Calculated properties

| formula | space group | case | theory | remark | substitution energy E_sub [eV] |
|---|---|---|---|---|---|
| In3GaSe4 | P-1 | Cd substituting for In (site 3 of 3), 1 in 12 | PET-OMat-S+D3(BJ) (machine-learned potential) | - | 0.58 |
| beta-molybdenum digermanide | I4/mmm, tetragonal | substitutional silicon impurity at the germanium site, 1-in-18 replacement | PBEsol | - | -0.43 |
| NbSiSe | P4/nmm, tetragonal | substitutional gallium impurity at the silicon site, 1-in-8 replacement | LDA | doubtful: it includes the strain energy of another functional's geometry | 0.44 |
| BaCoSO | P2₁/m, monoclinic | substitutional strontium impurity at the barium site, 1-in-8 replacement | HSE06 | - | 0.19 |
| pyrite-type GeN₂ | - | substitutional chlorine impurity at the germanium site, 1-in-8 replacement | vdW-DF-C09 | doubtful: it includes the strain energy of another functional's geometry | 6.34 |
| HfZrCN | P3m1 | S substituting for N (site 1 of 3), 1 in 9 | HSE06 | - | 1.92 |
| AlB2-type uranium diboride | - | substitutional niobium impurity at the uranium site, 1-in-12 replacement | r2SCAN-L | doubtful: it includes the strain energy of another functional's geometry | 0.39 |
| LaZnIn | P31m, trigonal | substitutional aluminum impurity at the zinc site (next to 3 In and 6 La), 1-in-9 replacement | vdW-DF3-opt1 | doubtful: it includes the strain energy of another functional's geometry | -0.05 |
| ThSi2-type yttrium disilicide | - | substitutional lanthanum impurity at the yttrium site, 1-in-10 replacement | rev-vdW-DF2 | doubtful: it includes the strain energy of another functional's geometry | -0.10 |
| In₄P₂AsSb | Cm, monoclinic | substitutional silicon impurity at the phosphorus site (site 3 of 4), 1-in-8 replacement | PBEsol+D3(BJ) | doubtful: it includes the strain energy of another functional's geometry | 1.31 |
| CuAl5 | P-3m1 | Ge substituting for Al (site 3 of 3), 1 in 20 | SevenNet-l3i5 (machine-learned potential) | - | 0.33 |
| K3Ni2F7 | I4/mmm | Cs substituting for K (9-fold site), 1 in 6 | AM05 | not the ground state | 0.20 |
| Cs₂Te₃ | Immm, orthorhombic | substitutional selenium impurity at the tellurium site (4-fold site), 1-in-21 replacement | LDA | doubtful: it includes the strain energy of another functional's geometry | 1.13 |
| CuIrGeS₄ | Imma, orthorhombic | substitutional silicon impurity at the germanium site, 1-in-4 replacement | optPBE-vdW | - | -0.71 |
| B2 TiRu | - | substitutional sodium impurity at the titanium site, 1-in-16 replacement | r2SCAN+rVV10 | doubtful: it includes the strain energy of another functional's geometry | 3.86 |
| Au₃Ag | I4/mmm, tetragonal | substitutional indium impurity at the gold site (site 1 of 2), 1-in-24 replacement | r2SCAN | - | -0.44 |
| beta1-trinickel silicide | - | substitutional platinum impurity at the nickel site, 1-in-24 replacement | r2SCAN | - | 0.14 |
| antiperovskite Sr₃NBi | - | substitutional arsenic impurity at the nitrogen site, 1-in-7 replacement | PBEsol+D3(BJ) | doubtful: it includes the strain energy of another functional's geometry | 1.18 |
| LaCuCdAs2 | P3m1 | Mg substituting for Cu, 1 in 6 | MACE-MPA-0 (machine-learned potential) | - | -0.83 |
| TiCoGe | P31m, trigonal | substitutional magnesium impurity at the cobalt site, 1-in-9 replacement | SOGGA | doubtful: it includes the strain energy of another functional's geometry | 1.11 |
| Ti₂Mo | I4/mmm, tetragonal | substitutional hafnium impurity at the titanium site, 1-in-18 replacement | HSE06 | - | -0.07 |
| ilmenite-type magnesium metagermanate | - | substitutional platinum impurity at the magnesium site, 1-in-8 replacement | r2SCAN | - | 8.04 |
| 1T-silicon ditelluride | P3̄m1, trigonal | substitutional silver impurity at the silicon site, 1-in-9 replacement | r2SCAN+D3(BJ) | - | 0.17 |
| La₅SiTe₄ | I4/m, tetragonal | substitutional barium impurity at the lanthanum site (next to 2 Si and 4 Te), 1-in-20 replacement | mBEEF | doubtful: it includes the strain energy of another functional's geometry | 0.15 |
| Nb2AlC MAX phase | P63/mmc | Ge substituting for Nb, 1 in 16 | PET-OMat-S (machine-learned potential) | - | 3.85 |
| InMn2GaO6 | R3 | F substituting for O (3-fold site), 1 in 24 | PBEsol | - | -0.11 |
| magnesium cyanamide | R3̄m, rhombohedral | substitutional calcium impurity at the magnesium site, 1-in-16 replacement | PBEsol | - | -0.79 |
| CePdGa₆ | P4/mmm, tetragonal | substitutional lithium impurity at the gallium site (next to 5 Ga), 1-in-24 replacement | PBEsol | - | 0.33 |
| Fe₂AlB₂ | P4/mbm, tetragonal | substitutional lead impurity at the aluminum site, 1-in-6 replacement | HSE06 | - | 5.60 |
| La₅Si₃O | P6₃/mcm, hexagonal | substitutional chlorine impurity at the oxygen site, 1-in-4 replacement | LDA | doubtful: it includes the strain energy of another functional's geometry | 2.68 |
| La₅Ru₂Ga | Fmmm, orthorhombic | substitutional lutetium impurity at the lanthanum site (site 1 of 3), 1-in-20 replacement | PBEsol | - | -0.13 |
| tritin tetroxide | P2₁/c, monoclinic | substitutional lutetium impurity at the tin site (3-fold site), 1-in-12 replacement | HSE06+D3(BJ) | doubtful: it includes the strain energy of another functional's geometry | -2.55 |